{"formula": "VNi3Te2S2", "sg": "#35", "xc": "r2SCAN + SOC", "V orbital moment for magnetization along the c axis [μB]": -0.010, "Te orbital moment for magnetization along the c axis [μB]": 0.002, "orbital moment of V for a-axis magnetisation [μB]": -0.018, "orbital moment of Te for a-axis magnetisation [μB]": 0.004}
{"formula": "Pd9Mn2Hf", "sg": "#123", "xc": "r2SCAN + SOC", "Mn orbital moment for magnetization along the c axis [μB]": 0.014, "orbital moment of Mn for a-axis magnetisation [μB]": 0.014}